Q: What does PBEsol + Boltzmann transport give for cubic NbRh3 (Pm-3m) (remark: the same calculation in r2SCAN missed its lab check)?
A: The EMFP at 295 K (ρλ product / phonon-limited resistivity) is 11.5 nm and the λe (current-weighted, T = 295 K) is 13.6 nm.

Task: estimate the r2SCAN + Boltzmann transport result for B2 PdAl (remark: this method missed its lab check).
Answer: EMFP at 295 K (ρλ product / phonon-limited resistivity) 11.2 nm and λe (current-weighted, T = 295 K) 14.9 nm

Task: estimate the r2SCAN + Boltzmann transport result for In (I4/mmm).
Answer: a-axis electron mean free path at 295 K, ρλ/ρph 7.69 nm, EMFP at 295 K, ∥ c (ρλ product / phonon-limited resistivity) 6.73 nm, current-weighted electron mean free path along the a axis at 295 K 7.81 nm and c-axis electron mean free path at 295 K (current-weighted average) 7.43 nm

Task: estimate the PBEsol + Boltzmann transport result for tetragonal Nb3Be2 (P4/mbm) (remark: the same calculation in r2SCAN missed its lab check; the mean free path is too short for Boltzmann transport to be reliable).
Answer: a-axis electron mean free path at 295 K, ρλ/ρph 2.20 nm, EMFP at 295 K, ∥ c (ρλ product / phonon-limited resistivity) 2.61 nm, current-weighted electron mean free path along the a axis at 295 K 2.54 nm and c-axis electron mean free path at 295 K (current-weighted average) 2.93 nm